amorphous SiO2 surface with 4.1 OH groups per nm², band of the O-H stretch of hydrogen-bonded OH bonded to Si (the 3rd highest in wavenumber of 3 such; one mode per cell) at the reacting site before the step O-H* + (O)2Hf(NEtMe)2* → (O)3Hf(NEtMe)* + HNEtMe (earlier: Hf(NEtMe)4 binds at O-H and loses NEtMe as HNEtMe, then the grafted group loses NEtMe as HNEtMe to another O-H), cell covering 1.5 square nanometres; rev-vdW-DF2 (remark: not checked against measurements; one small patch, and a learned potential made the glass); infrared intensity (per cell, field normal to the surface): 0.2 km/mol